{"compound": "rutile IrO₂", "system": "neutral vacancy on the iridium sublattice (VIr), 24-atom cell", "method": "DFT-PBEsol", "density of electronic states g(E) within roughly 0.4 eV on either side of the Fermi level [states/eV per atom]": 0.539}
{"compound": "NiSi₂ (111) surface", "space_group": "Fm3̄m", "system": "6.2 Å film", "method": "DFT-PBE", "WF [eV]": 4.49, "observed": "NiSi2 (Fm-3m): work function 5.03 eV"}
{"compound": "TiS₂ (110) surface", "space_group": "I4̄2d", "system": "7.6 Å film", "method": "DFT-PBEsol", "remark": "doubtful: the cells may differ in a second way, such as a distortion that only some of them made, so their differences needn't come from the stated change", "average nearest-neighbor distance [Å]": 2.262, "slab thickness d between the centres of the outermost atoms [Å]": 5.139, "min. internuclear distance [Å]": 2.200}
{"compound": "fluorite-type CoSi₂ (111) surface", "space_group": "Fm3̄m", "system": "9.2 Å film", "method": "DFT (LDA)", "WF [eV]": 5.33, "observed": "CoSi2 (Fm-3m): work function 4.4 eV"}
{"compound": "MgTe", "system": "(101̄0)-cut slab, about 7 Å thick", "method": "hybrid DFT (HSE06)", "ionization potential (IP) [eV]": 6.12}
{"compound": "LiSc", "space_group": "C2/m", "method": "optB86b-vdW", "remark": "doubtful: it includes the strain energy of another functional's geometry", "ΔE_mix vs. P63/mmc Sc and P63/mmc Li [meV atom⁻¹]": 219.6}
{"compound": "HgTiN₂ (112̄0) surface", "space_group": "P3m1", "system": "5.1 Å film", "method": "DFT-PBE", "surface formation energy [J m⁻²]": 0.95}
{"compound": "ordered Ge₁.₅Si₁.₅N₄", "space_group": "R3", "system": "indium on the germanium site (InGe), 1 in 6", "method": "PBE+D3", "remark": "doubtful", "cell spin magnetic moment [μB]": 0.033, "maximum local spin moment [μB]": 0.020}
{"compound": "Ag₃Pd (111) surface", "space_group": "Pm3̄m", "system": "11.8 Å film", "method": "DFT-PBE", "surface formation energy [J m⁻²]": 0.82}
{"compound": "Ti₃Ni₃GeSi₂", "space_group": "P6̄", "method": "DFT (r2SCAN)", "remark": "doubtful: it includes the strain energy of another functional's geometry", "formation enthalpy [eV per atom]": -0.78}
{"compound": "LiYNCl", "space_group": "R3m", "system": "neutral vacancy on the nitrogen sublattice (VN), 28-atom cell", "method": "PBE0@PBE", "computed widest DOS gap near the Fermi level EF [eV]": 1.965, "computed gap between the highest occupied and lowest unoccupied levels [eV]": 1.141, "cell spin magnetic moment [μB]": 1, "maximum local spin moment [μB]": 0.080}
{"compound": "CdI2-type FeI₂", "method": "DFT (r2SCAN)", "density of electronic states g(E) within roughly 0.4 eV on either side of the Fermi level [states/eV per atom]": 0.770, "spin polarisation near the Fermi level [%]": -99.83, "maximum local spin moment [μB]": 3.566, "observed": "ordered moment 3.7 μB (CdI2 type, for Fe)"}
{"compound": "GeSb₂Se₄", "space_group": "R3m", "system": "aluminum on the germanium site (AlGe), 1 in 4", "method": "rev-vdW-DF2", "unit-cell parameter a [Å]": 4.019, "c lattice constant [Å]": 38.72, "mean distance between the dopant and its 3 nearest neighbours [Å]": 2.506, "ΔV_atom/V_atom [%]": -0.695}
{"compound": "TiSnS4", "space_group": "P2/m", "system": "sheet, 1 layer", "method": "DFT (LDA)", "density of electronic states g(E) within roughly 0.2 eV on either side of the Fermi level [states/eV per atom]": 0.156}
{"compound": "ScTaO₄", "space_group": "Cmmm", "system": "neutral vacancy on the scandium sublattice (VSc), 24-atom cell", "method": "DFT-PBEsol", "remark": "doubtful: the moment doesn't fit the electron count, so bands are partly filled on this k-mesh", "cell spin magnetic moment [μB]": 2.86, "maximum local spin moment [μB]": 0.571}
{"compound": "GaAlO₃", "space_group": "R3c", "system": "silicon on the aluminum site (SiAl), 1 in 8", "method": "DFT (LDA)", "remark": "doubtful: it includes the strain energy of another functional's geometry", "substitution energy [eV]": 3.58}
{"compound": "Cs₆O₂ICl (112̄0) surface", "space_group": "P6̄m2", "system": "16.2 Å film", "method": "SCAN", "ionization potential (IP) [eV]": 2.30}
{"compound": "SrPbTe₂ (112̄0) surface", "space_group": "R3̄m", "system": "4.7 Å film", "method": "HSE06@PBE", "computed smallest direct gap [eV]": 2.842}
{"compound": "CuInTe₂ (110) surface", "space_group": "I4̄2d", "system": "6.7 Å film", "method": "DFT-PBE", "conduction band minimum below the vacuum level [eV]": 4.30}
{"compound": "KCoO₂", "space_group": "Cmme", "method": "DFT (r2SCAN)", "maximum local spin moment [μB]": 2.553}
{"compound": "YNbO₄ (001) surface", "space_group": "P2/c", "system": "7.9 Å film", "method": "WC", "remark": "doubtful: it includes the strain energy of another functional's geometry", "surface formation energy [J m⁻²]": 0.98}
{"compound": "InGaO₃ (0001) surface", "space_group": "R3̄", "system": "18.8 Å film", "method": "DFT-PBE", "remark": "doubtful: it includes the strain energy of another functional's geometry", "surface formation energy [J m⁻²]": 1.11}
{"compound": "HfSnSe₂S₂", "space_group": "Cm", "method": "MACE-MPA-0+D3(BJ) (machine-learned potential)", "G_VRH [GPa]": 23.28, "E_Hill [GPa]": 56.50, "highest Γ-point phonon frequency of the simulation cell [cm-1]": 303.3, "energy relative to the composition-weighted average of HfSnS₄ and HfSnSe₄ in their P3m1 forms [meV atom⁻¹]": 4.913, "Hill-averaged Poisson ratio": 0.213}
{"compound": "PbTiBr₆", "space_group": "R3", "system": "freestanding sheet, 1 layer", "method": "DFT (LDA)", "conduction band minimum below the vacuum level [eV]": 5.34}
{"compound": "tausonite (SrTiO₃)", "system": "neutral strontium on the titanium site (SrTi), 40-atom cell", "method": "DFT-PBEsol", "average outward breathing displacement of the defect's nearest neighbours [Å]": 0.158, "largest displacement of a host atom [Å]": 0.158}
{"compound": "WMo2AlN4", "space_group": "Cm", "system": "(010) surface, 7.7 Å film", "method": "DFT-PBE", "WF [eV]": 4.06}
{"compound": "Si₅C₃Ge₂", "space_group": "Cm", "system": "bismuth on the silicon site (BiSi) (site 5 of 5), 1 in 15", "method": "rev-vdW-DF2", "remark": "doubtful: it includes the strain energy of another functional's geometry", "substitution energy [eV]": 1.58}
{"compound": "KFe2As2", "space_group": "I4/mmm", "system": "neutral As vacancy, 25-atom cell", "method": "DFT (LDA)", "average outward breathing displacement of the defect's nearest neighbours [Å]": -0.160, "largest displacement of a host atom [Å]": 0.184}
{"compound": "ZnTe", "space_group": "I4̄m2", "system": "neutral tellurium self-interstitial (Teᵢ), under +1.2% of biaxial strain in the (001) plane, 32-atom cell", "method": "HSE06@PBE", "computed widest DOS gap near the Fermi level EF [eV]": 1.701, "computed gap between the highest occupied and lowest unoccupied levels [eV]": 1.701, "observed": "undoped ZnTe (F-43m): band gap 2.26 eV (bulk)"}
{"compound": "HfSn₃S₈", "space_group": "Cm", "system": "neutral tin self-interstitial (Snᵢ), 24-atom cell, from the pure elements", "method": "DFT (r2SCAN)", "remark": "doubtful: it includes the strain energy of another functional's geometry", "formation energy [eV]": 0.65}
{"compound": "InGa₂As₃", "space_group": "P3m1", "system": "neutral arsenic on the gallium site (AsGa) (site 2 of 2), 24-atom cell", "method": "DFT-PBE", "computed gap between the highest occupied and lowest unoccupied levels [eV]": 0.000}
{"compound": "MgZnCd4O6", "space_group": "Cm", "method": "AM05+U", "remark": "doubtful: it includes the strain energy of another functional's geometry", "energy relative to the composition-weighted average of MgZn₅O₆ and MgCd₅O₆ in their Cm forms [meV atom⁻¹]": 8.613}